Computed values

a regular Si-N bond near the interface of Si4O5N2 on Si(001), 0.9 Å into the Si from interface 1, total charge 0, reaction: Si-N + H2O → Si-OH + H-N by HSE06 hybrid DFT (remark: one path at one site in one model; the bonds that change differ from those named; not checked against measurements) → energy of the initial state relative to the neutral site alone and H2O in the gas -0.22 eV, energy of the transition state relative to the neutral site alone and H2O in the gas 3.64 eV, energy of the final state relative to the neutral site alone and H2O in the gas 1.28 eV